Q: What does DFT-r2SCAN give for a Ga atom (bonded to 4 O; 3.63 Å from the defect) at an O vacancy (charge 0; the missing O was bonded to 2 Ga and 1 Zn; nearest metals Ga at 1.4 Å, Ga at 1.7 Å, Zn at 2.3 Å, Ga at 3.1 Å and Ga at 3.1 Å) in amorphous gallium zinc oxide with an atomic Ga:Zn ratio of 2:1 (remark: not checked against measurements; a learned potential made the glass; with the core hole its sign may differ)?
A: The initial-state Ga 1s binding-energy shift (relative to its element's mean in the defect-free film) is -0.32 eV and the initial-state Ga 1s binding-energy shift (relative to the same atom without the defect) is 0.19 eV.

Task: estimate the DFT-r2SCAN result for a Ga atom (bonded to 5 O; 2.94 Å from the defect) at an O vacancy holding one H (charge +1; as H on metal; the missing O was bonded to 3 Ga; nearest metals Ga at 1.9 Å, Ga at 2.2 Å, Ga at 2.6 Å, Ga at 2.7 Å and Ga at 2.9 Å) in amorphous Ga2O3 (remark: not checked against measurements; a learned potential made the glass; without the cell's charged background, about 0.2 eV higher per unit of positive charge; with the core hole its sign may differ).
Answer: initial-state Ga 1s binding-energy shift (relative to its element's mean in the defect-free film) -0.02 eV and initial-state Ga 1s binding-energy shift (relative to the same atom without the defect) 0.09 eV

Task: estimate the DFT-r2SCAN result for a Ga atom (bonded to 4 O; 2.33 Å from the defect) at interstitial H (charge -1; as a hydroxyl; nearest metals Ga at 2.3 Å, Zn at 2.6 Å, Ga at 2.6 Å, In at 2.8 Å and Zn at 2.9 Å) in In-Ga-Zn oxide (amorphous, 1:4:1 metal atomic ratio) (remark: not checked against measurements; a learned potential made the glass; metals trap two of the electrons, and in HSE06 such forms are almost never as stable as charge +1; includes a lasting rearrangement of the glass; without the cell's charged background, about 0.2 eV higher per unit of positive charge; with the core hole its sign may differ).
Answer: initial-state Ga 1s binding-energy shift (relative to its element's mean in the defect-free film) 0.53 eV and initial-state Ga 1s binding-energy shift (relative to the same atom without the defect) 0.21 eV

Q: What does DFT-r2SCAN give for a Ga atom (bonded to 4 O; 3.90 Å from the defect) at interstitial H (charge -1; as a hydroxyl; nearest metals In at 2.5 Å, Zn at 2.7 Å, Zn at 2.7 Å, In at 3.6 Å and Ga at 3.6 Å) in amorphous InGaZnO4 of low density (4.75 g/cm³) (remark: not checked against measurements; a learned potential made the glass; metals trap two of the electrons, and in HSE06 such forms are almost never as stable as charge +1; without the cell's charged background, about 0.2 eV higher per unit of positive charge; with the core hole its sign may differ)?
A: The initial-state Ga 1s binding-energy shift (relative to its element's mean in the defect-free film) is 0.23 eV and the initial-state Ga 1s binding-energy shift (relative to the same atom without the defect) is -0.03 eV.

Q: What does DFT-r2SCAN give for a Ga atom (bonded to 5 O; to 4 O without the defect; 3.77 Å from the defect) at interstitial H (charge -1; as H on metal; nearest metals Ga at 1.5 Å, In at 2.5 Å, Ga at 2.6 Å, Ga at 3.1 Å and In at 3.4 Å) in amorphous indium gallium oxide with an atomic In:Ga ratio of 2:1 (remark: not checked against measurements; a learned potential made the glass; usually not the lowest form at this charge; includes a lasting rearrangement of the glass; without the cell's charged background, about 0.2 eV higher per unit of positive charge; with the core hole its sign may differ)?
A: The initial-state Ga 1s binding-energy shift (relative to its element's mean in the defect-free film) is 0.23 eV and the initial-state Ga 1s binding-energy shift (relative to the same atom without the defect) is 0.01 eV.

Task: estimate the DFT-r2SCAN result for a Ga atom (bonded to 4 O; 3.07 Å from the defect) at interstitial H (charge -1; as a hydroxyl; nearest metals Zn at 2.2 Å, Zn at 2.4 Å, Ga at 2.5 Å, Ga at 3.0 Å and Ga at 3.0 Å) in amorphous gallium zinc oxide with an atomic Ga:Zn ratio of 1:1 (remark: not checked against measurements; a learned potential made the glass; metals trap two of the electrons; includes a lasting rearrangement of the glass; without the cell's charged background, about 0.2 eV higher per unit of positive charge; with the core hole its sign may differ).
Answer: initial-state Ga 1s binding-energy shift (relative to its element's mean in the defect-free film) 0.05 eV and initial-state Ga 1s binding-energy shift (relative to the same atom without the defect) -0.02 eV

Task: estimate the DFT-r2SCAN result for a Ga atom (bonded to 5 O; 3.47 Å from the defect) at interstitial H (charge -1; as a hydroxyl; nearest metals Zn at 2.3 Å, In at 2.4 Å, In at 2.5 Å, In at 3.0 Å and In at 3.2 Å) in In-Ga-Zn oxide (amorphous, 3:1:1 metal atomic ratio) (remark: not checked against measurements; a learned potential made the glass; it may ionize in a larger cell; metals trap two of the electrons, and in HSE06 such forms are almost never as stable as charge +1; without the cell's charged background, about 0.2 eV higher per unit of positive charge; with the core hole its sign may differ).
Answer: initial-state Ga 1s binding-energy shift (relative to its element's mean in the defect-free film) -0.24 eV and initial-state Ga 1s binding-energy shift (relative to the same atom without the defect) 0.12 eV

Task: estimate the DFT-r2SCAN result for a Ga atom (bonded to 4 O; 3.91 Å from the defect) at an O vacancy (charge +2; the missing O was bonded to 3 Ga; nearest metals Ga at 1.9 Å, Ga at 2.8 Å, Ga at 2.9 Å, Ga at 3.1 Å and Ga at 3.6 Å) in amorphous gallium zinc oxide with an atomic Ga:Zn ratio of 5:1 (remark: not checked against measurements; a learned potential made the glass; includes a lasting rearrangement of the glass; without the cell's charged background, about 0.2 eV higher per unit of positive charge; with the core hole its sign may differ).
Answer: initial-state Ga 1s binding-energy shift (relative to its element's mean in the defect-free film) -0.12 eV and initial-state Ga 1s binding-energy shift (relative to the same atom without the defect) -0.12 eV